Calculations on an In atom (with a share of the trapped electrons; neighbours O at 2.21, 2.22, 2.22 and 2.25 Å; H at 1.97 Å; nearest metal In at 2.87 Å; 1.97 Å from the defect) at an O vacancy holding one H (charge -1; as H on metal; the missing O was bonded to 2 In and 1 Zn; nearest metals In at 2.0 Å, In at 2.1 Å, Zn at 2.4 Å, Ga at 2.8 Å and Ga at 2.9 Å) in a-InGaZnO4 with LAK on r2SCAN geometries (remark: such values missed their lab check, which had only other elements; a learned potential made the glass; metals trap two of the electrons, and in HSE06 such forms are almost never as stable as charge +1; the sign means little, as η is near 1) yield a ¹¹⁵In NQCC (C_Q) of -82 MHz and a η (EFG) of 0.99.

Calculations on an In atom (bonded to 6 O at 2.07 to 2.40 Å) in amorphous In-Ga-Zn oxide (In:Ga:Zn = 2:1:1) (defect-free, quenched sample 7) with r2SCAN with semicore states (remark: such values missed their lab check, which had only other elements; a learned potential made the glass) yield a ¹¹⁵In NQCC (C_Q) of -228 MHz.

Calculations on an In atom (bonded to 5 O at 2.05 to 2.27 Å) in amorphous phase of In-Ga-Zn-O with 5:1:3 cation stoichiometry (non-defective cell, melt-quench realization 1) with HSE06 on r2SCAN geometries (remark: such values missed their lab check, which had only other elements; a learned potential made the glass) yield a ¹¹⁵In NQCC (C_Q) of -350 MHz.

With r²SCAN, we obtain for an In atom (bonded to 5 O; 3.62 Å from the defect) at interstitial H (charge +1; as a hydroxyl; nearest metals In at 2.5 Å, Zn at 2.5 Å, Zn at 2.5 Å, Ga at 2.7 Å and Ga at 3.0 Å) in amorphous phase of In-Ga-Zn-O with 3:1:2 cation stoichiometry (remark: such values missed their lab check, which had only other elements; a learned potential made the glass) a ¹¹⁵In NQCC (C_Q) of -110 MHz and a η (EFG) of 0.87.

Calculations on an In atom (bonded to 5 O at 2.05 to 2.29 Å) in amorphous phase of In-Ga-Zn-O with 3:1:1 cation stoichiometry (non-defective cell, melt-quench realization 4) with HSE06 on r2SCAN geometries (remark: such values missed their lab check, which had only other elements; a learned potential made the glass) yield a ¹¹⁵In NQCC (C_Q) of 257 MHz.

With LAK on r2SCAN geometries, we obtain for an In atom (bonded to 5 O; 2.75 Å from the defect) at interstitial H (charge +1; as a hydroxyl; nearest metals Zn at 2.5 Å, Zn at 2.5 Å, In at 2.8 Å, In at 2.9 Å and In at 3.1 Å) in amorphous In-Zn oxide (In:Zn = 1:1) (remark: such values missed their lab check, which had only other elements; a learned potential made the glass) a ¹¹⁵In NQCC (C_Q) of -110 MHz.

Calculations on an In atom (bonded to 5 O; 3.75 Å from the defect) at an O vacancy holding one H (charge +1; as H on metal; the missing O was bonded to 2 In and 1 Ga; nearest metals Ga at 1.7 Å, In at 2.1 Å, In at 2.8 Å, Ga at 3.1 Å and Ga at 3.2 Å) in amorphous In-Ga-O with In:Ga = 1:1 with r²SCAN (remark: such values missed their lab check, which had only other elements; a learned potential made the glass) yield a ¹¹⁵In NQCC (C_Q) of -164 MHz and a η (EFG) of 0.67.

With LAK on r2SCAN geometries, we obtain for an In atom (bonded to 4 O; to 5 O without the defect; 3.05 Å from the defect) at interstitial H (charge -1; as a hydroxyl; nearest metals Ga at 2.4 Å, In at 2.5 Å, Ga at 2.6 Å, In at 2.6 Å and In at 2.7 Å) in amorphous In-Ga-O with In:Ga = 2:1 (remark: such values missed their lab check, which had only other elements; a learned potential made the glass; metals trap two of the electrons, and in HSE06 such forms are almost never as stable as charge +1) a ¹¹⁵In NQCC (C_Q) of -180 MHz.

Calculations on an In atom (bonded to 6 O; 3.74 Å from the defect) at interstitial H (charge -1; as H on metal; nearest metals Zn at 1.6 Å, Zn at 1.7 Å, In at 2.7 Å, Zn at 2.7 Å and In at 2.8 Å) in amorphous In-Zn oxide (In:Zn = 1:3) with HSE06 on r2SCAN geometries (remark: such values missed their lab check, which had only other elements; a learned potential made the glass; usually not the lowest form at this charge; the sign means little, as η is near 1) yield a ¹¹⁵In NQCC (C_Q) of 200 MHz.

With r²SCAN, we obtain for an In atom (bonded to 6 O at 2.05 to 2.31 Å) in amorphous phase of In-Ga-Zn-O with 2:1:2 cation stoichiometry (non-defective cell, melt-quench realization 1) (remark: such values missed their lab check, which had only other elements; a learned potential made the glass) a ¹¹⁵In NQCC (C_Q) of 176 MHz and a η (EFG) of 0.63.

With HSE06 on r2SCAN geometries, we obtain for an In atom (bonded to 5 O; 2.59 Å from the defect) at interstitial H (charge +1; as a hydroxyl; nearest metals In at 2.6 Å, In at 2.6 Å, In at 2.7 Å, In at 3.2 Å and In at 3.5 Å) in amorphous phase of In-Ga-Zn-O with 4:1:1 cation stoichiometry (remark: such values missed their lab check, which had only other elements; a learned potential made the glass; the structure isn't a minimum in HSE06) a ¹¹⁵In NQCC (C_Q) of 279 MHz.

With r²SCAN, we obtain for an In atom (with a share of the trapped electrons; neighbours O at 2.06, 2.11, 2.22 and 2.36 Å; nearest metal In at 2.72 Å; 3.79 Å from the defect) at interstitial H (charge -1; as a hydroxyl; nearest metals Zn at 2.4 Å, Ga at 2.5 Å, Zn at 3.0 Å, In at 3.2 Å and Ga at 3.3 Å) in amorphous In-Ga-Zn oxide (In:Ga:Zn = 4:2:3) (remark: such values missed their lab check, which had only other elements; a learned potential made the glass; it may ionize in a larger cell; metals trap two of the electrons, and in HSE06 such forms are almost never as stable as charge +1; includes a lasting rearrangement of the glass) a ¹¹⁵In NQCC (C_Q) of -218 MHz and a η (EFG) of 0.72.

Calculations on an In atom (bonded to 5 O; 3.41 Å from the defect) at interstitial H (charge +1; as a hydroxyl; nearest metals Zn at 2.5 Å, Zn at 2.6 Å, Zn at 2.6 Å, Zn at 2.9 Å and Zn at 3.0 Å) in amorphous In-Ga-Zn oxide (In:Ga:Zn = 1:1:2) with r²SCAN (remark: such values missed their lab check, which had only other elements; a learned potential made the glass; includes a lasting rearrangement of the glass) yield a ¹¹⁵In NQCC (C_Q) of -262 MHz and a η (EFG) of 0.44.